First-principles data

Within HSE06 on r2SCAN geometries, a Zn atom (bonded to 4 O; 2.51 Å from the defect) at interstitial H (charge -1; as a hydroxyl; nearest metals Zn at 2.3 Å, In at 2.4 Å, Zn at 2.5 Å, Zn at 2.6 Å and In at 3.1 Å) in amorphous In-Zn oxide (In:Zn = 1:2) (remark: such values missed their lab check; a learned potential made the glass; it may ionize in a larger cell; metals trap two of the electrons, and in HSE06 such forms are almost never as stable as charge +1; includes a lasting rearrangement of the glass) is found to have a nuclear quadrupole coupling constant C_Q of ⁶⁷Zn of 14.5 MHz. Within LAK on r2SCAN geometries, a Zn atom (bonded to 4 O at 1.93 to 2.04 Å) in amorphous InGaZnO_x (In/Ga/Zn molar ratio 2/1/3) (sample 6, generated by quenching, no defect introduced) (remark: such values missed their lab check; a learned potential made the glass; the sign means little, as η is near 1) is found to have a nuclear quadrupole coupling constant C_Q of ⁶⁷Zn of 25.8 MHz. A Zn atom (bonded to 4 O; 2.44 Å from the defect) at interstitial H (charge -1; as a hydroxyl; nearest metals Zn at 2.4 Å, Ga at 2.5 Å, In at 2.6 Å, Zn at 2.7 Å and Zn at 2.7 Å) in amorphous InGaZnO_x (In/Ga/Zn molar ratio 1/4/1) was studied in DFT (r2SCAN) (remark: such values missed their lab check; a learned potential made the glass; it may ionize in a larger cell; metals trap two of the electrons, and in HSE06 such forms are almost never as stable as charge +1), where its nuclear quadrupole coupling constant C_Q of ⁶⁷Zn equals -43.3 MHz and its ηQ equals 0.04. A Zn atom (bonded to 4 O; 3.72 Å from the defect) (the higher in coupling of 2 such) at interstitial H (charge -1; as a hydroxyl; nearest metals Ga at 2.3 Å, Ga at 2.5 Å, Ga at 2.5 Å, Zn at 3.0 Å and Zn at 3.5 Å) in amorphous Ga-Zn oxide (Ga:Zn = 1:2) was studied in HSE06 on r2SCAN geometries (remark: such values missed their lab check; a learned potential made the glass; metals trap two of the electrons, and in HSE06 such forms are almost never as stable as charge +1), where its nuclear quadrupole coupling constant C_Q of ⁶⁷Zn equals 30.8 MHz. A Zn atom (bonded to 4 O; 3.77 Å from the defect) at an O vacancy with one H 2.6 Å away (charge +1; as H on metal; the missing O was bonded to 1 In and 3 Zn; the metals nearest to the vacant site are Zn at 2.4 Å, Zn at 2.6 Å, Zn at 2.7 Å, In at 2.9 Å and Zn at 3.1 Å) in amorphous In-Zn oxide (In:Zn = 1:5) was studied in DFT (r2SCAN) (remark: such values missed their lab check; a learned potential made the glass; includes a lasting rearrangement of the glass; the sign means little, as η is near 1), where its nuclear quadrupole coupling constant C_Q of ⁶⁷Zn equals -16.5 MHz and its ηQ equals 0.91. A Zn atom (bonded to 4 O; 2.25 Å from the defect) at an O vacancy (charge +2; the missing O was bonded to 4 Zn; nearest metals Zn at 2.2 Å, Zn at 2.4 Å, Zn at 2.5 Å, Zn at 2.8 Å and Zn at 3.5 Å) in amorphous indium zinc oxide with an atomic In:Zn ratio of 1:3 was studied in LAK on r2SCAN geometries (remark: such values missed their lab check; a learned potential made the glass), where its nuclear quadrupole coupling constant C_Q of ⁶⁷Zn equals 25.9 MHz. Within HSE06 on r2SCAN geometries, a Zn atom (bonded to 4 O; 3.85 Å from the defect) at an O vacancy holding two H (charge +2; as one H on metal and a hydroxyl; the missing O was bonded to 2 Ga and 2 Zn; nearest metals Ga at 1.9 Å, Zn at 1.9 Å, Ga at 2.4 Å, Zn at 2.5 Å and Zn at 3.3 Å) in amorphous gallium zinc oxide with an atomic Ga:Zn ratio of 2:1 (remark: such values missed their lab check; a learned potential made the glass) is found to have a nuclear quadrupole coupling constant C_Q of ⁶⁷Zn of 26.3 MHz. Within LAK on r2SCAN geometries, a Zn atom (bonded to 4 O; 3.36 Å from the defect) at an O vacancy (charge 0; the missing O was bonded to 1 Ga and 2 Zn; nearest metals Ga at 1.5 Å, Zn at 1.7 Å, Zn at 2.2 Å, Zn at 3.1 Å and Zn at 3.2 Å) in amorphous In-Ga-Zn oxide (In:Ga:Zn = 1:1:4) (remark: such values missed their lab check; a learned potential made the glass) is found to have a nuclear quadrupole coupling constant C_Q of ⁶⁷Zn of 13.3 MHz. Within HSE06 on r2SCAN geometries, a Zn atom (bonded to 4 O; 2.82 Å from the defect) at an O vacancy (charge 0; the missing O was bonded to 1 Ga and 3 Zn; nearest metals Ga at 1.5 Å, Zn at 1.6 Å, Zn at 2.7 Å, Zn at 2.8 Å and Zn at 3.1 Å) in amorphous gallium zinc oxide with an atomic Ga:Zn ratio of 1:5 (remark: such values missed their lab check; a learned potential made the glass) is found to have a nuclear quadrupole coupling constant C_Q of ⁶⁷Zn of -28.5 MHz. A Zn atom (bonded to 4 O; 3.24 Å from the defect) at an O vacancy with one H 3.9 Å away (charge -1; as H on metal; the missing O was bonded to 3 Ga; the metals nearest to the vacant site are Ga at 1.3 Å, Ga at 1.5 Å, Zn at 1.8 Å, Zn at 3.2 Å and Zn at 3.3 Å) in amorphous gallium zinc oxide with an atomic Ga:Zn ratio of 1:1 was studied in HSE06 on r2SCAN geometries (remark: such values missed their lab check; a learned potential made the glass; metals trap two of the electrons), where its nuclear quadrupole coupling constant C_Q of ⁶⁷Zn equals 24.2 MHz. A Zn atom (bonded to 4 O; 3.71 Å from the defect) at interstitial H (charge -1; as H on metal; nearest metals In at 1.8 Å, In at 2.0 Å, Zn at 2.9 Å, Zn at 3.1 Å and In at 3.4 Å) in amorphous indium zinc oxide with an atomic In:Zn ratio of 2:1 was studied in HSE06 on r2SCAN geometries (remark: such values missed their lab check; a learned potential made the glass; usually not the lowest form at this charge), where its nuclear quadrupole coupling constant C_Q of ⁶⁷Zn equals 9.8 MHz. A Zn atom (bonded to 4 O at 2.00 to 2.05 Å) in amorphous InGaZnO_x (In/Ga/Zn molar ratio 1/2/1) (sample 7, generated by quenching, no defect introduced) was studied in r2SCAN with semicore states (remark: such values missed their lab check; a learned potential made the glass), where its nuclear quadrupole coupling constant C_Q of ⁶⁷Zn equals 10.8 MHz. A Zn atom (bonded to 4 O; to 5 O without the defect; 2.93 Å from the defect) at interstitial H (charge -1; as a hydroxyl; nearest metals Zn at 2.3 Å, Zn at 2.4 Å, Zn at 2.5 Å, In at 2.9 Å and Zn at 2.9 Å) in amorphous InGaZnO_x (In/Ga/Zn molar ratio 5/1/6) was studied in HSE06 on r2SCAN geometries (remark: such values missed their lab check; a learned potential made the glass; it may ionize in a larger cell; metals trap two of the electrons, and in HSE06 such forms are almost never as stable as charge +1; includes a lasting rearrangement of the glass), where its nuclear quadrupole coupling constant C_Q of ⁶⁷Zn equals 37.8 MHz. A Zn atom (bonded to 4 O; 3.46 Å from the defect) at an O vacancy with one H 3.6 Å away (charge -1; as H on metal; the missing O was bonded to 4 Zn; the metals nearest to the vacant site are Zn at 1.6 Å, In at 1.6 Å, Zn at 1.9 Å, Zn at 3.3 Å and Zn at 3.5 Å) in amorphous InGaZnO_x (In/Ga/Zn molar ratio 1/3/6) was studied in HSE06 on r2SCAN geometries (remark: such values missed their lab check; a learned potential made the glass; metals trap two of the electrons, and in HSE06 such forms are almost never as stable as charge +1), where its nuclear quadrupole coupling constant C_Q of ⁶⁷Zn equals 20.2 MHz. A Zn atom (bonded to 6 O; 2.90 Å from the defect) at interstitial H (charge +1; as a hydroxyl; nearest metals Zn at 2.5 Å, Zn at 2.5 Å, Zn at 2.5 Å, In at 2.7 Å and In at 2.8 Å) in amorphous indium zinc oxide with an atomic In:Zn ratio of 1:1 was studied in LAK on r2SCAN geometries (remark: such values missed their lab check; a learned potential made the glass; includes a lasting rearrangement of the glass; the sign means little, as η is near 1), where its nuclear quadrupole coupling constant C_Q of ⁶⁷Zn equals -10.1 MHz. A Zn atom (bonded to 5 O at 2.00 to 2.20 Å) in amorphous indium zinc oxide with an atomic In:Zn ratio of 5:1 (sample 4, generated by quenching, no defect introduced) was studied in r2SCAN with semicore states (remark: such values missed their lab check; a learned potential made the glass), where its nuclear quadrupole coupling constant C_Q of ⁶⁷Zn equals -19.0 MHz. A Zn atom (bonded to 4 O; 3.02 Å from the defect) at interstitial H (charge -1; as H on metal; nearest metals Ga at 1.7 Å, In at 1.8 Å, Zn at 3.0 Å, In at 3.0 Å and Zn at 3.1 Å) in amorphous InGaZnO_x (In/Ga/Zn molar ratio 2/1/2) was studied in LAK on r2SCAN geometries (remark: such values missed their lab check; a learned potential made the glass; usually not the lowest form at this charge; includes a lasting rearrangement of the glass), where its nuclear quadrupole coupling constant C_Q of ⁶⁷Zn equals 15.4 MHz. Within HSE06 on r2SCAN geometries, a Zn atom (bonded to 3 O and 1 H; to 4 O without the defect; 1.66 Å from the defect) at an O vacancy holding two H (charge 0; as two H on metals; the missing O was bonded to 2 Ga and 2 Zn; nearest metals Zn at 1.9 Å, Ga at 2.0 Å, Ga at 2.1 Å, Zn at 2.4 Å and Zn at 3.4 Å) in amorphous In-Ga-Zn oxide (In:Ga:Zn = 1:3:2) (remark: such values missed their lab check; a learned potential made the glass) is found to have a nuclear quadrupole coupling constant C_Q of ⁶⁷Zn of -18.3 MHz. A Zn atom (bonded to 4 O; 3.89 Å from the defect) at an O vacancy (charge +2; the missing O was bonded to 1 In and 2 Ga; nearest metals Ga at 2.0 Å, In at 2.0 Å, Ga at 3.0 Å, Ga at 3.1 Å and Ga at 3.5 Å) in amorphous In-Ga-Zn oxide (In:Ga:Zn = 2:3:1) was studied in DFT (r2SCAN) (remark: such values missed their lab check; a learned potential made the glass), where its nuclear quadrupole coupling constant C_Q of ⁶⁷Zn equals 24.5 MHz and its ηQ equals 0.37. Within LAK on r2SCAN geometries, a Zn atom (bonded to 5 O at 1.92 to 2.23 Å) in amorphous InGaZnO_x (In/Ga/Zn molar ratio 3/1/1) (sample 7, generated by quenching, no defect introduced) (remark: such values missed their lab check; a learned potential made the glass) is found to have a nuclear quadrupole coupling constant C_Q of ⁶⁷Zn of -28.2 MHz. A Zn atom (bonded to 4 O; 2.98 Å from the defect) at an O vacancy holding one H (charge +1; as H on metal; the missing O was bonded to 1 In, 2 Ga and 1 Zn; nearest metals Ga at 1.8 Å, In at 2.0 Å, Ga at 2.6 Å, Zn at 3.1 Å and Ga at 3.2 Å) in amorphous InGaZnO_x (In/Ga/Zn molar ratio 3/2/1) was studied in DFT (r2SCAN) (remark: such values missed their lab check; a learned potential made the glass), where its nuclear quadrupole coupling constant C_Q of ⁶⁷Zn equals 38.8 MHz and its ηQ equals 0.44. A Zn atom (bonded to 4 O; 3.11 Å from the defect) at interstitial H (charge -1; as a hydroxyl; nearest metals Zn at 2.5 Å, Zn at 2.8 Å, In at 2.8 Å, In at 2.8 Å and Zn at 2.8 Å) in amorphous InGaZnO_x (In/Ga/Zn molar ratio 5/1/3) was studied in DFT (r2SCAN) (remark: such values missed their lab check; a learned potential made the glass; it may ionize in a larger cell; metals trap two of the electrons, and in HSE06 such forms are almost never as stable as charge +1; includes a lasting rearrangement of the glass; the sign means little, as η is near 1), where its nuclear quadrupole coupling constant C_Q of ⁶⁷Zn equals -17.5 MHz and its ηQ equals 0.97. A Zn atom (bonded to 4 O; 3.85 Å from the defect) at an O vacancy (charge 0; the missing O was bonded to 1 In, 1 Ga and 1 Zn; nearest metals Ga at 1.7 Å, Zn at 1.9 Å, In at 2.4 Å, Zn at 3.0 Å and Zn at 3.5 Å) in amorphous InGaZnO_x (In/Ga/Zn molar ratio 4/2/3) was studied in DFT (r2SCAN) (remark: such values missed their lab check; a learned potential made the glass), where its nuclear quadrupole coupling constant C_Q of ⁶⁷Zn equals 17.3 MHz and its ηQ equals 0.49. Within LAK on r2SCAN geometries, a Zn atom (bonded to 4 O; to 5 O without the defect; 2.64 Å from the defect) at an O vacancy (charge +2; the missing O was bonded to 2 In and 1 Ga; nearest metals Ga at 2.3 Å, In at 2.5 Å, Zn at 2.6 Å, In at 2.9 Å and Zn at 3.2 Å) in amorphous InGaZnO₄ generated with a cooling rate of 3 K/ps (remark: such values missed their lab check; a learned potential made the glass; includes a lasting rearrangement of the glass) is found to have a nuclear quadrupole coupling constant C_Q of ⁶⁷Zn of 36.3 MHz.